DFT results

| Crystal | Case | Theory | Surface distortion energy [eV] | Deformation energy of the adsorbate [eV] | Interaction energy between the deformed adsorbate and the deformed surface [eV] | Nonlocal dispersion contribution to the adsorption energy [eV] | Zero-point energy change upon adsorption (ΔZPE) [eV] | Highest-frequency harmonic mode of the adsorbate [cm⁻¹] |
|---|---|---|---|---|---|---|---|---|
| CF3 adsorbed on bare Mo(110) | coverage 0.89 per nm², intact | r2SCAN+rVV10 | 0.07 | 0.86 | -3.55 | -0.26 | 0.00 | 1117 |